CaAuAl₄Ge₂ in R3̄m, no. 166 / r2SCAN / shear modulus: 47.1 GPa / modulus of elasticity in tension: 117 GPa / lateral contraction ratio ν: 0.24 / ρ_calc: 5.02 g/cm³ / bulk modulus under hydrostatic loading: 75.5 GPa / universal anisotropic index: 0.34
Zn(BF₄)₂ in C2/m, no. 12 / r2SCAN+rVV10 / shear modulus: 10.7 GPa / modulus of elasticity in tension: 27.5 GPa / lateral contraction ratio ν: 0.28 / ρ_calc: 3.19 g/cm³ / bulk modulus under hydrostatic loading: 15.8 GPa / universal anisotropic index: 4.1
ScTi2Pd2In3 in Amm2 / r2SCAN / shear modulus: 48.2 GPa / modulus of elasticity in tension: 126 GPa / lateral contraction ratio ν: 0.31 / ρ_calc: 7.71 g/cm³ / bulk modulus under hydrostatic loading: 107 GPa / universal anisotropic index: 0.12
Cu₂CoF₈ in P1̄, no. 2 / r2SCAN+U+rVV10 / shear modulus: 28.7 GPa / modulus of elasticity in tension: 73.9 GPa / lateral contraction ratio ν: 0.29 / ρ_calc: 4.36 g/cm³ / bulk modulus under hydrostatic loading: 40.9 GPa / universal anisotropic index: 3.1